hybrid DFT (HSE06) predicts that a Ge DB (three Ge back bonds) with the DB atom replaced by N near the Al$_2$O$_3$/Ge(001) interface (distance from interface 1 0.3 Å, within Ge, upper (001) face adjoining Al$_2$O$_3$) (remark: one site in one model) has a net spin moment, q = -2 of 0.00 μB, a minimum bond length at the N atom (N–Ge bond), charge state -2 of 1.889 Å and a Q(N) from IAO analysis, charge state -2 of -0.84 e.
DFT (r2SCAN) gives an In atom (neighbours O at 2.08, 2.09, 2.10 and 2.33 Å; nearest metal Zn at 3.01 Å; 1.84 Å from the defect) with the most spin in its sphere at an O vacancy (charge +1; the missing O was bonded to 2 In and 2 Zn; nearest metals In at 1.8 Å, In at 2.1 Å, Zn at 2.2 Å, Zn at 2.3 Å and Ga at 3.4 Å) in amorphous InGaZnO$_4$ with a low mass density of 5.24 g cm⁻³ (remark: a learned potential made the glass; this form is never the stable one in HSE06) a s-like net spin within the atom's PAW radius of 0.106 electrons, a p-projected spin density integrated over the atomic PAW sphere of 0.098 electrons and a d-orbital spin population in the atom's PAW sphere of 0.003 electrons.